First-principles data

## rhombohedral Mg3Y4Sn (space group R-3m, no. 166)
SCAN results
remark: doubtful: it includes the strain energy of another functional's geometry
formation energy from the elements: -0.3 eV atom⁻¹

## monoclinic RuZr5N5 (space group C2/m, no. 12)
DFT-LDA results
remark: doubtful: it includes the strain energy of another functional's geometry
formation energy from the elements: -1.7 eV atom⁻¹

## ZrCu4Cd (space group F-43m)
MACE-MPA-0 (machine-learned potential) results
formation energy from the elements: -0.1 eV atom⁻¹

## orthorhombic HfZrTi2As2 (space group Cmmm, no. 65)
AM05 results
remark: doubtful: it includes the strain energy of another functional's geometry
formation energy from the elements: -1.0 eV atom⁻¹

## La2SnO (space group P4/nmm)
HSE06 hybrid DFT results
remark: doubtful: it includes the strain energy of another functional's geometry
formation energy from the elements: -2.0 eV atom⁻¹

## rhombohedral HgMg3S2Te2 (space group R3m, no. 160)
DFT (PBEsol) results
formation energy from the elements: -0.9 eV atom⁻¹

## trigonal HfPdNiAl (space group P-3m1, no. 164)
SevenNet-0 (machine-learned potential) results
formation energy from the elements: -0.7 eV atom⁻¹

## Rh4CuZnGa2 (space group I4mm)
r2SCAN meta-GGA results
formation energy from the elements: -0.5 eV atom⁻¹

## Sc2MnRuCo4C2 (space group I4/mmm)
r2SCAN meta-GGA results
formation energy from the elements: -0.2 eV atom⁻¹

## orthorhombic Ti3Ru (space group Immm, no. 71)
vdW-DF results
remark: doubtful: it includes the strain energy of another functional's geometry
formation energy from the elements: -0.4 eV atom⁻¹

## tetragonal Nb4CrOsB4 (space group P4/m, no. 83)
MACE-MPA-0 (machine-learned potential) results
formation energy from the elements: -0.6 eV atom⁻¹

## HfCoC2 (space group P4/nmm)
DFT (PBEsol) results
formation energy from the elements: -0.4 eV atom⁻¹